[DFT (PBEsol)] InGa5AlSb7 (Cm), neutral Sb vacancy (site 6 of 7), 28-atom cell, from the pure elements: formation energy = 2.6 eV
[MACE-MPA-0 (machine-learned potential)] Pt2NiCu5 (Pbam), neutral Pt_Ni center, supercell size: 32 atoms, reference: pure elements: formation energy = -0.1 eV
[HSE06 hybrid DFT] In6P4AsSb (C2), neutral v_P center (site 2 of 4), supercell size: 36 atoms, reference: pure elements (remark: doubtful: it includes the strain energy of another functional's geometry): formation energy = 2.8 eV
[SCAN] Al2CO (I-42d), neutral H_i center, supercell size: 32 atoms, reference: pure elements (remark: doubtful: it includes the strain energy of another functional's geometry): formation energy = 2.1 eV
[DFT (PBEsol)] Cd6S5Se (R3), neutral Se-on-S antisite (site 1 of 3), 24-atom cell, from the pure elements: formation energy = 0.2 eV
[PET-OMat-S (machine-learned potential)] TiClI2 (Ama2), neutral v_Cl center, supercell size: 32 atoms, reference: pure elements (remark: doubtful: it includes the strain energy of another functional's geometry): formation energy = 2.8 eV
[rVV10] HgC4N2H4Br2 (C2/m), neutral v_N center, supercell size: 26 atoms, reference: pure elements: formation energy = 1.4 eV
[r2SCAN meta-GGA] Pt9CuIn2 (P4/mmm), neutral v_Pt center (site 4 of 4), supercell size: 24 atoms, reference: pure elements: formation energy = 0.9 eV
[DFT (PBEsol)] Sc4Ag2InAl (R-3m), neutral In-on-Ag antisite, 32-atom cell, from the pure elements: formation energy = -0.3 eV
[WC] Ca2Rh3AlSi4 (P-4m2), neutral v_Si center (site 2 of 3), supercell size: 30 atoms, reference: pure elements (remark: doubtful: it includes the strain energy of another functional's geometry): formation energy = 1.9 eV
[MACE-MPA-0 (machine-learned potential)] Ag2Ga2STe3 (C2), neutral v_Ga center, supercell size: 32 atoms, reference: pure elements: formation energy = 2.1 eV
[r2SCAN meta-GGA] GeSi4C2 (Cm), neutral Ge interstitial, 42-atom cell, from the pure elements: formation energy = 2.8 eV
[r2SCAN meta-GGA] FeCu4S4 (I-42m), neutral Cu-on-S antisite, 36-atom cell, from the pure elements: formation energy = 3.0 eV
[HSE06 hybrid DFT] Ca2Au8Sn (P-1), neutral v_Au center (next to 4 Au and 2 Sn), supercell size: 33 atoms, reference: pure elements (remark: doubtful: it includes the strain energy of another functional's geometry): formation energy = 0.8 eV
[HSE06 hybrid DFT] RhMn3Te8, neutral Rh_Mn center in a sheet, supercell size: 36 atoms, reference: pure elements (remark: doubtful: it includes the strain energy of another functional's geometry): formation energy = -0.4 eV
[r²SCAN+D3(BJ)] β-KP2SbSe6, neutral Se_Sb center, supercell size: 40 atoms, reference: pure elements (remark: doubtful: it includes the strain energy of another functional's geometry): formation energy = 1.9 eV
[HSE06 hybrid DFT] V15Pt (Pm-3m), neutral Va_V center (site 1 of 4), 32-atom supercell, V-rich conditions (remark: doubtful: it includes the strain energy of another functional's geometry): formation energy = 2.5 eV
[HSE06 hybrid DFT] BaRu2AsP (I4mm), neutral v_As center, supercell size: 25 atoms, reference: pure elements (remark: doubtful: it includes the strain energy of another functional's geometry): formation energy = 5.0 eV
[DFT (PBEsol)] Li7NbO6 (R3), neutral Nb interstitial, 28-atom cell, from the pure elements: formation energy = 3.3 eV
[r2SCAN meta-GGA] Cd3Hg3S5Se (P1), neutral Cd vacancy (site 3 of 3), 36-atom cell, from the pure elements: formation energy = 4.0 eV
[HSE06 hybrid DFT] SnGe14Si (P3m1), neutral Si_Sn center, supercell size: 64 atoms, reference: pure elements (remark: doubtful: it includes the strain energy of another functional's geometry): formation energy = -0.4 eV
[BEEF-vdW] CdHg2S3 (Cm), neutral Hg_S center (next to 1 Cd and 3 Hg), supercell size: 30 atoms, reference: pure elements (remark: doubtful: it includes the strain energy of another functional's geometry): formation energy = 3.0 eV
[r²SCAN+D4] Cu4In3GaO8 (P2/m), neutral v_O center (site 2 of 4), supercell size: 32 atoms, reference: pure elements: formation energy = 4.3 eV
[DFT-LDA] La6BiSb3Te2 (P-1), neutral v_La center (next to 3 Sb and 3 Te), supercell size: 36 atoms, reference: pure elements (remark: doubtful: it includes the strain energy of another functional's geometry): formation energy = 3.3 eV
[DFT-LDA] MgRhPdGa (F-43m), neutral v_Mg center, supercell size: 32 atoms, reference: pure elements: formation energy = 1.7 eV
[SCAN+rVV10] LaZrGe (P4/nmm), neutral La vacancy, 24-atom cell, from the pure elements (remark: doubtful: it includes the strain energy of another functional's geometry): formation energy = 3.1 eV
[BLYP] Pb8SSe7 (Pmmm), neutral v_Pb center (site 4 of 4), supercell size: 32 atoms, reference: pure elements (remark: doubtful: it includes the strain energy of another functional's geometry): formation energy = 1.6 eV
[DFT (PBEsol)] Ba5LaO6 (C2/m), neutral v_O center (site 1 of 2), supercell size: 36 atoms, reference: pure elements: formation energy = 6.3 eV
[HSE06 hybrid DFT] InGa6Sb7 (P1), neutral v_Ga center (site 1 of 6), supercell size: 28 atoms, reference: pure elements (remark: doubtful: it includes the strain energy of another functional's geometry): formation energy = 2.9 eV
[r2SCAN meta-GGA] In4Ga3As7 (P1), neutral v_In center (site 3 of 4), supercell size: 28 atoms, reference: pure elements: formation energy = 3.6 eV
[mBEEF] RbAu3Si (R3), neutral v_Au center, supercell size: 35 atoms, reference: pure elements (remark: doubtful: it includes the strain energy of another functional's geometry): formation energy = 0.1 eV
[r²SCAN+SOC] CaY2HfP4 (P2/m), neutral v_Ca center, supercell size: 32 atoms, reference: pure elements (remark: doubtful: it includes the strain energy of another functional's geometry): formation energy = 5.6 eV